Within PBEsol, SnGe2S5 (P41212) is found to have a calculated smallest valence-to-conduction band separation at the same k-point of 1.72 eV.

Within r2SCAN, YRh3Sn2 (P6/mmm) is found to have a theoretical density of 9.09 g/cm^3, a signed distance to the hull of all other phases (positive above) of 89 meV atom⁻¹, an E_coh per atom of 5.13 eV/atom and a DOS(EF) of 0.38 per eV per atom.